Calculated properties

Q: What does r²SCAN give for tetragonal TiV5Sb2 [P-4m2]?
A: The mean atomic volume is 15.2 Å³/atom.

Task: estimate the DFT-LDA result for monoclinic In2BNP2 [Cm] (remark: doubtful: it includes the strain energy of another functional's geometry).
Answer: formation energy -0.23 eV per atom

Task: estimate the r²SCAN result for trigonal Al6P2AsSb3 [P3m1] (+3% biaxial strain in the (11-20) plane).
Answer: lowest zone-center optical phonon frequency (negative if imaginary) 38.30 cm^-1

Q: What does HSE give for Co3Si [P63/mmc] (+2.4% uniaxial strain along [0001])?
A: The mean atomic volume is 10.1 Å³/atom.

Task: estimate the GGA-PBEsol result for monoclinic SrSnTe2 [Cm].
Answer: formation energy -0.99 eV per atom

Task: estimate the PET-OMat-S+D3(BJ) (machine-learned potential) result for monoclinic InAl2Se3 [C2/m] (remark: without LO-TO splitting).
Answer: highest Γ-point phonon frequency 432 cm^-1

Q: What does GGA-PBEsol give for rhombohedral ordered In0.75Ga0.25P0.5Sb0.5 [R3m] (+3.6% biaxial strain in the (0001) plane)?
A: The mean atomic volume is 29.8 Å³/atom.

Task: estimate the PBEsol+D3 result for RbKCaSnO4 [P2/m] (+3% biaxial strain in the (001) plane).
Answer: total energy per atom referenced to zero strain 16.06 meV per atom and mean in-plane stress σ∥ (positive = tensile) 5.457 GPa

Task: estimate the LDA+SOC result for Si5CGe4 [I-4m2] (at 3 GPa).
Answer: near-Fermi-level density of states (DOS, window half-width ≈ 0.2 eV) 0.067 states/eV per atom

Q: What does r2SCAN+D3(BJ) give for monoclinic AuPS2 [Cm] (+2.4% uniaxial strain along [001], other dimensions held)?
A: The lowest zone-center optical phonon frequency (negative if imaginary) is 91.89 cm^-1.

Q: What does r2SCAN+D3(BJ)-ATM give for CaBiO3 [R3] (at 10 GPa)?
A: The static relative permittivity is 15.8.

Task: estimate the MS0 result for tetragonal CaPdAlSi2 [I-4m2].
Answer: near-Fermi-level density of states (DOS, window half-width ≈ 0.2 eV) 0.214 states/eV per atom

Q: What does GGA-PBEsol give for CdBeSSe [P3m1]?
A: The mean atomic volume is 20.6 Å³/atom.

Experimentally, unstrained TiIr3 (AuCu3 type, Pm-3m) has a = 3.858 Å.
Task: estimate the r²SCAN result for L12 TiIr3 [Pm-3m] (+1% biaxial strain in the (111) plane).
Answer: lattice parameter along the a axis 3.871 Å, mass density 17.89 g/cc, ⟨dNN⟩ 2.724 Å, minimum distance from Ir to its nearest neighbors 2.724 Å, longest Ir bond length in the first coordination shell 2.750 Å and strain perpendicular to the (111) plane -0.465 %

Q: What does r²SCAN give for monoclinic Ga3As2Sb [Cm]?
A: The lattice parameter along the a axis is 17.92 Å, the cell parameter along the b axis is 4.124 Å, the unit-cell parameter c is 8.254 Å, the mass density is 5.379 g/cc, the ⟨dNN⟩ is 2.484 Å and the β (conventional cell) is 103.3 °.

Task: estimate the SevenNet-0 (machine-learned potential) result for Ag2GaAlO4 [I-4] (remark: doubtful: the cell is unstable against strain in DFT).
Answer: compression modulus 106 GPa